Simulation summary

crystal; space group; case; method; remark; result
defect chalcopyrite Ga2CdSe4; -; Tl replacing Cd, 1 out of 5; DFT (PBE); doubtful: the moment doesn't fit the electron count, so bands are partly filled on this k-mesh; "net spin moment of the cell 0.886 μB; largest spin moment on one atom 0.163 μB"
Al3PAs2; C222; neutral Al-on-As antisite (site 1 of 3), 24-atom cell; DFT (PBE); doubtful; "net spin moment of the cell 0.445 μB; largest spin moment on one atom 0.045 μB"
manganese selenide MnSe; C2/m; I replacing Se, +2% (11-20) epitaxial strain, dopant fraction 1/18; HSE06 hybrid DFT; doubtful; "net spin moment of the cell 0.500 μB; largest spin moment on one atom 4.435 μB"
indium aluminum nitride InAl3N4; P3m1; neutral Al vacancy defect (site 1 of 3), 32-site supercell; r2SCAN+D3(BJ); doubtful: the moment doesn't fit the electron count, so bands are partly filled on this k-mesh; "net spin moment of the cell 2.58 μB; largest spin moment on one atom 0.240 μB"
Ge4SSe3; Pm; Al replacing Ge (site 4 of 4), x_Al = 6.25%; r2SCAN+rVV10; -; "net spin moment of the cell 1 μB; largest spin moment on one atom 0.159 μB"
Ge3Sn3N8; P-6; Al replacing Ge, 1 out of 6; DFT (PBE); doubtful; "net spin moment of the cell 0.170 μB; largest spin moment on one atom 0.152 μB"
LuAl3O6; R3; Hg substituting for Lu, 1 in 4; DFT (PBE); -; "net spin moment of the cell 0.999 μB; largest spin moment on one atom 0.123 μB"
lead zirconium titanium oxide Pb3ZrTi2O9; P4mm; neutral Ti vacancy defect (site 2 of 2), 30-site supercell; vdW-DF-C09; doubtful: the moment doesn't fit the electron count, so bands are partly filled on this k-mesh; "net spin moment of the cell 1.086 μB; largest spin moment on one atom 0.608 μB"
TiSiC2; P3m1; As substituting for C (site 4 of 6), 1 in 18; optB88-vdW; doubtful; "net spin moment of the cell 0.254 μB; largest spin moment on one atom 0.050 μB"
SnSi2CGe2; P3m1; As replacing Ge (3-fold site), -2% biaxial strain in the (0001) plane (indexed on the ordered cell), 1 in 8; HSEsol; doubtful; "net spin moment of the cell 0.000 μB; largest spin moment on one atom 0.001 μB"
CdZnO2; R3m; neutral Zn vacancy, 28-atom cell; PBE+D3; doubtful: the moment doesn't fit the electron count, so bands are partly filled on this k-mesh; "net spin moment of the cell 1.516 μB; largest spin moment on one atom 0.176 μB"
cesium sodium yttrium fluoride Cs2NaYF6; Fm-3m; S replacing F, x_S = 16.7%; DFT (PBE); -; "net spin moment of the cell 1 μB; largest spin moment on one atom 0.682 μB"
CdCl2-type CdBr2; R-3m; neutral Cd vacancy, 36-atom cell; r2SCAN+D3(BJ); -; "net spin moment of the cell 2 μB; largest spin moment on one atom 0.194 μB"
tungsten molybdenum oxide WMoO6; P4cc; neutral W vacancy defect, 32-site supercell; PBE+rVV10L; -; "net spin moment of the cell 5.998 μB; largest spin moment on one atom 1.264 μB"
lanthanum bismuth iron oxide LaBi2FeO6; R3; Mg replacing Bi (6-fold site), 1 out of 8; PBE0; -; "net spin moment of the cell 19 μB; largest spin moment on one atom 4.185 μB"
magnesium zinc oxide MgZnO2; P3m1; neutral Zn vacancy defect, 36-site supercell; DFT-LDA; -; "net spin moment of the cell 2 μB; largest spin moment on one atom 0.223 μB"
Ga3InSe3S; P3m1; Cl replacing Se (site 1 of 3), 1 out of 12; PBE+D3(BJ); doubtful: the moment doesn't fit the electron count, so bands are partly filled on this k-mesh; "net spin moment of the cell 0.556 μB; largest spin moment on one atom 0.030 μB"
Be3Cd3S5Se; P3m1; neutral Be vacancy defect (site 3 of 3), 36-site supercell; r2SCAN meta-GGA; doubtful: the moment doesn't fit the electron count, so bands are partly filled on this k-mesh; "net spin moment of the cell 1.753 μB; largest spin moment on one atom 0.367 μB"
cadmium fluoride CdF2; -; neutral F vacancy defect in a sheet, 36-site supercell; LAK; -; "net spin moment of the cell 1 μB; largest spin moment on one atom 0.069 μB"
CaCH2O3Cl; C2/m; neutral Cl-on-Ca antisite, 32-site supercell; PBE+D3; doubtful; "net spin moment of the cell 0.334 μB; largest spin moment on one atom 0.106 μB"
Bi2Sb2S3Te3; -; Ge substituting for Sb (site 1 of 2) in a sheet, 1 in 4; PW91; doubtful: the moment doesn't fit the electron count, so bands are partly filled on this k-mesh; "net spin moment of the cell 0.778 μB; largest spin moment on one atom 0.163 μB"
SiGe2N4; P2_1/m; neutral Si vacancy defect, 28-site supercell; AM05; -; "net spin moment of the cell 4 μB; largest spin moment on one atom 0.818 μB"
D019 AlTi3; -; Fe replacing Al, 1 out of 6; DFT (PBEsol); doubtful: the moment doesn't fit the electron count, so bands are partly filled on this k-mesh; "net spin moment of the cell 3.382 μB; largest spin moment on one atom 2.231 μB"
CuPt-ordered Ga2PAs; -; neutral As vacancy defect, 28-site supercell; r2SCAN meta-GGA; doubtful; "net spin moment of the cell 0.432 μB; largest spin moment on one atom 0.038 μB"
magnesium zinc oxide Mg5ZnO6; Amm2; neutral Zn vacancy defect, 48-site supercell; r2SCAN meta-GGA; doubtful; net spin moment of the cell 1.984 μB
InAl5N6; Cm; neutral N vacancy (site 5 of 6), 36-atom cell; LAK; doubtful; "net spin moment of the cell 0.001 μB; largest spin moment on one atom 0.000 μB"
potassium lanthanum oxide KLaO2; R-3m; Ba replacing La, 1 out of 7; DFT (PBEsol); -; "net spin moment of the cell 0.999 μB; largest spin moment on one atom 0.085 μB"
gamma-Ge3N4; Fd-3m; In substituting for Ge (4-fold site), 1 in 12; DFT (PBEsol); doubtful: the moment doesn't fit the electron count, so bands are partly filled on this k-mesh; "net spin moment of the cell 0.780 μB; largest spin moment on one atom 0.042 μB"
indium gallium oxide InGaO3; R3c; Zn replacing Ga, x_Zn = 12.5%; DFT (PBEsol); -; "net spin moment of the cell 1 μB; largest spin moment on one atom 0.094 μB"
AlInPAs; Pm; Ge replacing As (site 2 of 3), 1 out of 6; DFT-LDA; doubtful; "net spin moment of the cell 0.352 μB; largest spin moment on one atom 0.104 μB"
BSb; -; Ge replacing B in a sheet, 1 out of 16; HSE06 hybrid DFT; -; "net spin moment of the cell 1 μB; largest spin moment on one atom 0.132 μB"
MgSr2B2O6; C2/m; Ge replacing B, x_Ge = 16.7%; DFT (PBE); -; "net spin moment of the cell 1 μB; largest spin moment on one atom 0.283 μB"